Simulation summary

Q: What does RPBE//r2SCAN+rVV10 give for the reaction HfCp2Cl2 → Hf(C5H5)2Cl* + Cl* (HfCp2Cl2 = dichlorobis(cyclopentadienyl)hafnium) on bare (111) face of platinum (lateral cell area: 1.07 nm²) (remark: not checked against measurements; its electronic state is in doubt)?
A: The E(adsorbed products) − E(separated reactants), with the surface annealed is 1.31 eV.

Task: estimate the r2SCAN+rVV10 result for the reaction OH* + EtOH → OEt* + H2O (EtOH = ethanol) on amorphous HfO2 surface bearing 6.7 OH groups per nm² (lateral cell area: 1.19 nm²) (remark: not checked against measurements; one patch of a glass that a learned potential made).
Answer: energy change of reaction from isolated reactants to adsorbed products -1.04 eV, reaction energy from the separated reactants to the separated products -0.07 eV and desorption energy E_des of the gas-phase product 0.97 eV